{"formula": "gaseous ZrH", "xc": "PBE0-D3(BJ)", "remark": "spin-orbit coupling is treated only roughly; a ground state's spin is unsure", "Zr-H bond length (central atom to ligand) [Å]": 1.859, "intrinsic atomic orbital charge on the central Zr [e]": 0.32, "net Bader charge on the Zr center [e]": 0.57}
{"formula": "gaseous ZrHCl3⁺", "case": "doublet, rearranged, cation of: trichlorohydridozirconium", "xc": "ωB97X-D3(BJ)", "distance between the zirconium and hydrogen atoms [Å]": 3.158, "d_min(Zr–Cl) [Å]": 2.273}
{"formula": "Cu", "sg": "Fm-3m", "case": "Zr-H pair (Zr on Cu's site and interstitial H), 108-site supercell", "xc": "r²SCAN", "Zr–H separation in the most stable configuration found [Å]": 2.07}